Task: estimate the r²SCAN result for Ag2AsS2 [C2/m].
Answer: reflectance at 450 nm 26 %, reflectance at 550 nm 21 %, reflectance at 633 nm 24 % and reflectance at 650 nm 25 %

Q: What does r²SCAN give for V4AlSnC2 [P-6m2]?
A: The L* value is 77, the a* is 0.00, the b* value is 4 and the chroma C* is 4.

Task: estimate the r2SCAN+rVV10 result for the strontium gallium tin arsenide Sr2GaSnAs [P2_1/m].
Answer: N(EF) including spin-orbit coupling 0.03 per eV per atom

Q: What does r2SCAN+U+rVV10 give for the francium chromium iodide Fr2CrI4 [I4/mmm]?
A: The number of electrons in occupied 3d states per Cr atom is 4.7, the centre of gravity of the occupied Cr 3d states with respect to the Fermi energy is -2.42 eV, the number of electrons in occupied 5p states per I atom is 5.6 and the centre of gravity of the occupied I 5p states with respect to the Fermi energy is -2.72 eV.

Task: estimate the r2SCAN+rVV10 result for the platinum telluride PtTe [R-3m] (remark: metallic, and in good metals electrons carry most of the heat).
Answer: r²SCAN Wiedemann-Franz electronic thermal conductivity κel at 300 K 55 W/m·K, B/G ratio 2.37, longitudinal wave velocity 3.02 km/s, S-wave velocity VS 1.57 km/s, Debye sound velocity vD 1.76 km/s, Debye temperature θD 184 K and lower limit of lattice thermal conductivity 0.42 W/m·K

Task: estimate the r²SCAN result for the potassium barium osmium oxide K2BaOsO5 [Immm].
Answer: number of electrons in occupied 3p states per K atom 5.9, occupied K 3p band center relative to the valence band maximum -13.34 eV, number of electrons in occupied 5p states per Ba atom 5.9, occupied Ba 5p band center relative to the valence band maximum -12.04 eV, number of electrons in occupied 5d states per Os atom 5.0 and occupied Os 5d band center relative to the valence band maximum -5.20 eV

Task: estimate the HSE result for the lead osmium fluoride PbOsF6 [P-1].
Answer: calculated E_gap 2.30 eV

Q: What does r²SCAN give for SnV2O6 [C2/m]?
A: The volume scaling exponent of the magnetic moment is 0.59 and the bulk modulus under hydrostatic loading is 180 GPa.

Task: estimate the r²SCAN result for the indium vanadium oxide InV3O9 [C2/c].
Answer: modulus of rigidity (G) 21.1 GPa, Young's modulus of elasticity 52.1 GPa, Poisson's ratio (μ) 0.23, mass density 3.14 g/cm³, bulk modulus under hydrostatic loading 31.3 GPa and AU 0.84

Q: What does r²SCAN give for Rb3AmV2O8 [P-3m1]?
A: The net magnetization is 0.28 T.

Q: What does r²SCAN give for HfMn4Al8 [I4/mmm]?
A: The orbital-resolved DOS at EF for Hf 5d (eV⁻¹ per Hf atom) is 0.50, the orbital-resolved DOS at EF for Mn 3d (eV⁻¹ per Mn atom) is 0.89 and the orbital-resolved DOS at EF for Al 3p (eV⁻¹ per Al atom) is 0.18.

Q: What does r²SCAN give for the La-Co-Ni compound La4Co2Ni [I-42d]?
A: The real relative permittivity (n² − k²) at 633 nm is -9.2 and the imaginary part of the dielectric constant at a wavelength of 633 nm is 28.

Q: What does r²SCAN give for the europium magnesium arsenide EuMg5As4 [P-3m1]?
A: The mean Bader atomic volume of europium is 21.1 Å^3, the mean Bader atomic volume of magnesium is 6.8 Å^3 and the mean Bader atomic volume of arsenic is 43.0 Å^3.

Q: What does r²SCAN give for the strontium osmium phosphide SrOs2P2 [I4/mmm]?
A: The plasma frequency is 3.68 eV, the rms electron group velocity at EF is 5.26 ×10⁵ m/s, the electrical resistivity times electron MFP is 20.1 ×10⁻¹⁶ Ω m², the lowest free-carrier plasma energy is 3.13 eV, the maximum plasma frequency is 3.92 eV and the product of resistivity and electron mean free path along the most favourable axis is 18.2 ×10⁻¹⁶ Ω m².

Q: What does r²SCAN give for Nb3BP [Cmcm]?
A: The second-order elastic constant C44 is 113 GPa, the second-order elastic constant C55 is 137 GPa and the second-order elastic constant C66 is 138 GPa.

Q: What does r²SCAN give for the Ca-Rh-Au-Ga compound Ca2RhAu3Ga4 [P-4m2]?
A: The mean Bader atomic volume of calcium is 13.9 Å^3, the mean Bader atomic volume of rhodium is 21.2 Å^3, the mean Bader atomic volume of gold is 26.5 Å^3 and the mean Bader atomic volume of gallium is 16.2 Å^3.